Calculated properties

formula & symmetry & case & theory & result & experiment \\
\hline
W$_{4}$Rb$_{4}$O$_{13}$ & Cmcm & - & r2SCAN & total magnetic moment per atom 0.00 μB/atom & - \\
GaEu$_{3}$O & I4/mcm & - & r2SCAN & compression modulus 52 GPa & - \\
2H-molybdenum ditelluride & P6$_{3}$/mmc & - & DD-r2SCANH with spin-orbit coupling & calculated band gap 1.05 eV & band gap = 1.0 eV (2H, indirect, bulk) \\
Ag2HgSnTe2S2 & C2 & neutral Ag vacancy & r2SCAN+rVV10 & change in total cell magnetization due to one vacancy 0.00 μB & - \\
Y$_{3}$Si$_{6}$N$_{11}$ & P4bm & - & the study of doping limits (r2SCAN, against HSE06's band edges) & VBM-referenced Fermi energy at the hole-doping limit 1.15 eV; n-type doping limit below the conduction band minimum 0.78 eV & - \\
Pb$_{2}$Ru$_{2}$Zr$_{3}$ & I4/mmm & - & PBEsol & total magnetic moment per atom 0.00 μB/atom & - \\
TaNb & P42/mmc & (102) surface & r2SCAN & specific surface energy 2.41 J m⁻² & - \\
TcCu$_{16}$Y$_{7}$O$_{32}$ & C2 & - & r2SCAN+U & V/N 10.7 Å³ per atom & - \\
Rb4Ir4Pt4Ge3SiAs4 & P4mm & - & r2SCAN & D$_{calc}$ 8.69 g/cm3; energy above the lowest-energy combination of other phases 61 meV/atom; energy of cohesion 4.60 eV per atom; N(E$_{F}$) 0.39 per eV per atom & - \\
SnAlGaMgN$_{4}$ & P-42$_{1}$c & - & r2SCAN & formation enthalpy -0.74 eV per atom & - \\
RhPtLiO$_{4}$ & P4$_{1}$22 & - & r2SCAN & shear modulus 55 GPa; Young's modulus of elasticity 144 GPa & - \\
Zr4NbHgCdTlB8 & P3m1 & - & r2SCAN & D$_{calc}$ 8.35 g/cm3; energy above the lowest-energy combination of other phases 70 meV/atom; energy of cohesion 5.90 eV per atom; N(E$_{F}$) 0.20 per eV per atom & - \\